Calculated properties

hexagonal PtIr2Cu3 (P-6m2), at the lattice parameters of PtNi2Cu3 by rSCAN -> computed energy band gap 0.0 eV
La2Cu2Al5Ga (Amm2) by MACE-MPA-0 (machine-learned potential) -> bulk elastic modulus 78 GPa
GaB2As3 (P3m1) by r²SCAN -> ΔEf 0.0 eV atom⁻¹
cubic ordered Cd0.75Zn0.25Se (P-43m) by r²SCAN -> cell volume per atom 27 Å³ per atom
monoclinic CsNaSn2O3 (C2) by r²SCAN -> computed energy band gap 2.1 eV
trigonal NiGa2O4 (nickel gallate) (P-3m1) by r2SCAN+rVV10 -> cell volume per atom 11 Å³ per atom
trigonal InGa5N6 (P3m1) by B3LYP -> computed direct band gap 2.398 eV
monoclinic TaSn3S5TeSe2 (Pm) by SOGGA (remark: doubtful: it includes the strain energy of another functional's geometry) -> ΔEf -0.5 eV atom⁻¹
rhombohedral CaLaS2 (R-3m) by LDA -> cell volume per atom 23 Å³ per atom
Hf2AsTe2 (C2/m) by r2SCAN+D3(BJ) -> density of states within about 0.4 eV of the Fermi energy 0.303 states/eV per atom, highest Gamma-point phonon wavenumber of the calculated cell 233.4 cm-1
hexagonal V4SnN2Se (P-6m2) by LDA+U -> density of states within about 0.2 eV of the Fermi energy 0.471 states/eV per atom, spin polarization P close to the Fermi level 20.21 %, largest atomic spin magnetic moment 0.708 μ_B
SrSn2S3 (C2/m) by r²SCAN -> lattice parameter a 7.229 angstrom, lattice constant b 12.55 angstrom, unit cell dimension c 4.182 angstrom, ρ 4.519 g cm⁻³, avg. NN distance rNN 2.937 angstrom, avg. distance from S to its 6 NNs 2.955 angstrom
rhombohedral Zr3Se2S (R32) by PBEsol -> cell volume per atom 19 Å³ per atom
trigonal AcHgO6I (P312) by PBEsol -> average high-frequency dielectric constant 4.260, orientationally averaged refractive index in the long-wavelength limit 2.064, birefringence Δn (ne − no) -0.156
L12 TiCo3 (Pm-3m), +1.2% biaxial strain in the (110) plane by BLYP+SOC -> net spin moment 0.7 Bohr magnetons per atom
omeiite (OsAs2) by PBEsol -> ΔEf -0.2 eV atom⁻¹